Relaxed structures from a DFT study of an O vacancy near the interface of nitrided SiO2 on the polar faces of 4H-SiC

They can include metastable forms and reference structures, such as a clean host or a free molecule. Learned potentials proposed many of the starting structures, and made any amorphous part.

A reaction's end (C83H4N13O61Si122, charge +1), relaxed in HSE06:
283
Lattice="11.0972 0 0 -0.4268 11.089 0 -0.4669 -0.38 26.8402" pbc="T T T"
C 8.008 0.7 0.545
C 2.051 2.054 0.731
C 3.307 7.284 0.701
C 0.215 7.939 0.686
C 10.146 2.932 0.818
C 6.35 6.515 0.763
N 5.022 1.374 0.946
C 1.231 5.055 0.887
N 8.387 8.784 0.904
N 5.419 9.563 0.887
N 10.56 10.966 0.914
N 7.112 3.606 0.985
N 4.209 4.281 0.995
N 9.262 5.82 1.022
N 2.465 10.245 0.957
Si 9.748 1.129 1.33
Si 5.04 7.852 1.311
Si 2.006 8.545 1.341
Si 10.059 9.283 1.316
Si 7.116 10.002 1.275
Si 1.594 0.318 1.384
Si 6.695 1.902 1.37
Si 3.778 2.586 1.391
Si 0.784 3.329 1.448
Si 2.961 5.513 1.449
Si 8.059 7.073 1.422
Si 4.153 10.755 1.389
Si 8.79 4.135 1.453
Si 5.857 4.775 1.456
Si -0.148 6.246 1.485
C 9.694 1.133 3.227
C 5.004 7.774 3.217
C 2.003 8.495 3.237
C 10.137 9.238 3.223
C 7.14 10.031 3.198
C 1.59 0.378 3.267
C 6.724 1.856 3.256
C 3.725 2.591 3.279
C 0.759 3.333 3.309
C 8.843 4.088 3.314
C 5.868 4.829 3.317
C 2.895 5.565 3.312
C -0.109 6.289 3.332
C 7.989 7.057 3.292
C 4.153 10.733 3.268
Si 6.287 0.141 3.894
Si 3.298 0.87 3.91
Si 0.311 1.604 3.901
Si 8.418 2.353 3.905
Si 5.439 3.091 3.914
Si 2.466 3.83 3.93
Si 10.559 4.562 3.937
Si 7.568 5.33 3.937
Si 4.595 6.064 3.922
Si 1.601 6.788 3.922
Si 9.699 7.539 3.919
Si 6.709 8.3 3.875
Si 3.718 9.006 3.879
Si 0.733 9.737 3.886
Si 8.848 10.487 3.86
C 6.283 0.142 5.792
C 3.297 0.877 5.8
C 0.307 1.61 5.789
C 8.419 2.355 5.794
C 5.441 3.097 5.8
C 2.455 3.838 5.81
C 10.556 4.573 5.813
C 7.565 5.329 5.814
C 4.588 6.068 5.805
C 1.595 6.796 5.809
C 9.694 7.542 5.802
C 6.702 8.288 5.78
C 3.717 9.008 5.784
C 0.734 9.739 5.782
C 8.843 10.484 5.764
Si 1.588 0.374 6.407
Si 9.696 1.114 6.403
Si 6.714 1.864 6.426
Si 3.735 2.604 6.42
Si 0.743 3.339 6.417
Si 8.84 4.089 6.414
Si 5.859 4.829 6.43
Si 2.883 5.569 6.423
Si -0.122 6.31 6.417
Si 7.985 7.056 6.426
Si 5.001 7.79 6.426
Si 2.014 8.518 6.431
Si 10.124 9.263 6.419
Si 7.135 10.004 6.415
Si 4.148 10.733 6.422
C 1.588 0.373 8.288
C 9.693 1.112 8.282
C 6.71 1.871 8.316
C 3.738 2.611 8.298
C 0.739 3.345 8.298
C 8.83 4.098 8.286
C 5.851 4.83 8.318
C 2.882 5.572 8.301
C -0.131 6.319 8.293
C 7.984 7.055 8.318
C 4.996 7.788 8.318
C 2.009 8.521 8.329
C 10.122 9.27 8.313
C 7.13 10.004 8.31
C 4.144 10.736 8.32
Si -0.114 -0.095 8.941
Si 7.989 0.639 8.941
Si 5.001 1.375 8.946
Si 2.038 2.087 8.892
Si 10.095 2.847 8.87
Si 7.133 3.602 8.941
Si 1.166 5.106 8.892
Si 9.269 5.815 8.934
Si 6.274 6.557 8.948
Si 8.415 8.783 8.945
Si 4.147 4.337 8.952
Si 3.29 7.29 8.961
Si 0.294 8.033 8.955
Si 5.424 9.505 8.953
Si 2.434 10.245 8.961
C 10.083 2.849 10.72
C -0.109 -0.082 10.848
C 7.988 0.648 10.841
C 4.993 1.379 10.844
C 2.046 2.081 10.754
C 7.136 3.611 10.838
C 1.163 5.122 10.752
C 9.268 5.815 10.835
C 6.273 6.559 10.844
C 8.413 8.795 10.841
C 4.145 4.342 10.86
C 3.278 7.285 10.868
C 0.277 8.033 10.865
C 5.415 9.498 10.857
C 2.425 10.243 10.876
Si 0.731 3.348 11.144
Si 9.708 1.159 11.442
Si 6.699 1.887 11.449
Si 8.863 4.08 11.439
Si 7.988 7.062 11.435
Si 1.59 0.41 11.507
Si 3.704 2.615 11.465
Si 5.862 4.837 11.478
Si 2.841 5.555 11.488
Si -0.126 6.291 11.485
Si 4.984 7.766 11.496
Si 1.982 8.51 11.489
Si 10.116 9.297 11.48
Si 7.12 10.015 11.463
Si 4.142 10.74 11.471
C 0.729 3.345 12.869
C 9.724 1.191 13.347
C 6.681 1.904 13.326
C 7.992 7.077 13.302
C 3.685 2.632 13.378
C 8.897 4.073 13.362
C 5.896 4.852 13.395
C 2.816 5.519 13.425
C -0.141 6.269 13.438
C 4.962 7.739 13.42
C 1.959 8.502 13.38
C 10.106 9.333 13.395
C 7.11 10.028 13.358
C 4.139 10.729 13.369
C 1.589 0.436 13.502
Si 0.356 1.861 13.896
Si 8.406 2.383 13.929
Si 2.205 3.756 13.883
Si -0.379 4.401 13.893
Si 7.652 5.352 13.922
Si 3.677 8.998 13.934
Si 6.26 0.18 13.96
Si 3.333 0.908 14.007
Si 5.416 3.152 13.992
Si 9.668 7.601 13.952
Si 6.693 8.28 13.972
Si 8.801 10.578 13.959
Si 4.54 5.98 14.05
Si 1.551 6.744 14.068
Si 0.71 9.763 14.071
C 0.73 3.326 15.183
O 7.913 5.482 15.544
H 6.705 8.271 15.453
O 3.65 0.992 15.633
O 8.397 2.234 15.576
O 3.467 8.949 15.559
O 8.558 10.779 15.608
N 6.321 0.444 15.719
O 4.521 5.694 15.695
N 9.482 7.802 15.67
N 5.372 3.138 15.764
N 1.588 6.802 15.848
N 0.719 9.446 15.83
Si 7.939 0.807 16.206
Si 5.063 1.498 16.28
H 0.714 3.302 16.272
Si 2.109 8.43 16.271
Si 8.942 6.355 16.431
Si 4.984 4.528 16.738
O 10.304 5.472 16.714
Si -0.638 8.788 16.691
Si 0.57 6.272 17.162
O 6.05 5.248 17.747
O 8.164 6.829 17.742
O -0.003 7.701 17.727
O 7.974 0.964 17.816
O 3.897 3.937 17.845
O 2.573 8.356 17.801
O 4.908 1.536 17.904
O 9.74 9.7 17.855
Si 6.819 6.432 18.527
O 1.129 5.66 18.583
Si 3.898 2.555 18.689
O 5.914 7.782 18.693
O 2.402 1.945 18.75
O 0.094 0.748 18.895
O 1.828 10.38 19.206
Si 9.968 10.477 19.223
Si 7.481 0.596 19.296
Si 2.362 8.851 19.299
O 5.935 10.495 19.317
Si 1.624 0.758 19.47
Si 5.432 8.966 19.69
O 8.423 10.762 19.81
O 7.399 5.892 19.94
O 3.844 8.926 19.946
Si 0.641 6.346 20.005
O 10.104 6.115 20.098
O 1.35 7.838 20.074
O 4.373 2.597 20.226
O 8.815 3.712 20.463
Si 8.76 5.359 20.643
O -0.496 9.894 20.622
H 8.239 10.399 20.808
Si 7.849 2.493 20.964
O 1.474 0.879 21.091
O 6.125 8.607 21.091
O 1.178 5.651 21.367
O 6.498 3.221 21.487
Si 5.067 2.485 21.67
Si 0.239 10.759 21.831
O 5.497 0.98 22.131
O 7.892 10.22 22.073
O 8.531 1.7 22.227
O 8.584 5.689 22.212
Si 6.71 9.117 22.47
O 10.597 0.235 22.784
O 4.098 3.047 22.802
O 1.264 9.955 22.777
Si 9.018 0.347 22.966
Si 1.319 5.731 22.971
O 7.442 7.924 23.176
O 1.893 4.304 23.437
Si 7.778 6.372 23.418
O 2.372 6.86 23.433
O 5.619 9.85 23.377
Si 5.373 0.215 23.564
O 6.405 5.568 23.685
O 3.811 0.102 23.832
O -0.047 6.066 23.751
Si 3.222 3.626 24.027
Si 2.07 10.328 24.149
O 8.546 0.009 24.469
O 4.615 7.287 24.613
O 8.67 6.459 24.738
O 6.143 0.945 24.799
O 4.186 4.67 24.784
Si 5.304 5.83 24.832
Si 3.016 7.476 24.772
O 2.554 9 24.887
O 1.576 0.127 25.118
O 2.674 2.509 25.053
Si 10.16 6.02 25.103
O -0.016 2.134 25.229
O 8.344 2.338 25.315
Si 7.612 0.879 25.52
O 10.027 4.447 25.49
Si 1.463 1.637 25.701
Si 9.783 2.894 25.851
O 2.594 6.693 26.13
O -0.303 7.137 26.127
O 6.108 5.882 26.218
H 0.81 4.681 26.638
